Calculated properties

Pt2PdIn [P4/mmm] / PBEsol with spin–orbit coupling / resistivity rise at 300 K: 0.35 % per K / resistivity at 77 K: 4.8 μΩ cm / resistivity of 8nm wire along best of three axes at 300 K: 36 μΩ cm / current weighted mean free path at 300 K: 5.2 nm / Drude lifetime at 300 K: 12 fs / electronic thermal conductivity by Wiedemann Franz at 300 K: 30 W/(m K)